aqueous conversion of [SrCl(OH)(H2O)5] (distorted pentagonal bipyramidal, singlet) to [SrCl(OH)(H2O)3] (trigonal bipyramidal, singlet), balanced by liquid water by PBE0-D3(BJ)/SMD//B3LYP-D4 with no outer waters (remark: not checked against measurements) → standard Gibbs energy difference (products − reactants) at 25 °C 16.5 kJ mol⁻¹
aqueous conversion of [Cu(HS)(H2O)4]⁺ (square pyramidal, doublet) to [Cu(HS)(H2O)3]⁺ (square planar, doublet), balanced by liquid water; ligand, in any protonation state: sulfide by PBE0-D3(BJ)/SMD//B3LYP-D4 with no outer waters (remark: not checked against measurements) → standard Gibbs energy difference (products − reactants) at 25 °C 6.8 kJ mol⁻¹
the aqueous conversion of [Hf(C6H4O2)(OH)2(H2O)2] (octahedral, singlet, ligand bound by 2 phenolic O) to [Hf(C6H5O2)(OH)3(H2O)2] (octahedral, singlet, ligand bound by 1 phenolic O, protonated at phenolic O), balanced by liquid water; ligand, in any protonation state: catecholate by ωB97M-V/SMD//B3LYP-D4 with 12 explicit outer waters and a learned potential's vibrations (remark: not checked against measurements; unsure by about 10 kJ/mol) → standard Gibbs energy difference (products − reactants) at 25 °C 12.0 kJ mol⁻¹
formation of trigonal-bipyramidal [Ca(NH₃)(OH)(H₂O)₃]⁺(aq) from octahedral [Ca(NH₃)(OH)(H₂O)₄]⁺(aq) (both singlets), balanced by liquid water by ωB97M-V/SMD//B3LYP-D4 with no outer waters (remark: not checked against measurements) → standard Gibbs energy difference (products − reactants) at 25 °C 17.1 kJ mol⁻¹